Computed values

- Ar at the Σ5 symmetric tilt grain boundary on the (310) plane with [001] tilt axis in fcc Cu, solute on the Cu site 1.6 Å away from the interface plane, boundary area of 0.81 nm² per solute atom: r²SCAN (remark: this method missed its lab check) segregation energy ΔE_seg from a bulk Cu substitutional site (negative if bound) -0.88 eV